Simulation summary

Compound; Symmetry; Theory; Calculated E_gap [eV]
trigonal Be2MgTe2Se; P3m1, no. 156; r2SCAN+rVV10; 2.5
monoclinic Li24V8O33; Cm, no. 8; HSE06; 4.6
monoclinic GeSbO7As; P21, no. 4; G0W0 with spin-orbit coupling; 5.2
HfTa3Sn2C3; P3m1; r2SCAN+rVV10; 0.0
orthorhombic Zr22UCaO24N16; Pmm2, no. 25; r2SCANh; 3.0
hexagonal Al3LaC3; P63mc, no. 186; HSE06; 0.5
orthorhombic BiLi7Te2; Immm, no. 71; HSE06; 1.7
rhombohedral ZnMg2BiNaTe5; R3m, no. 160; rev-vdW-DF2; 1.2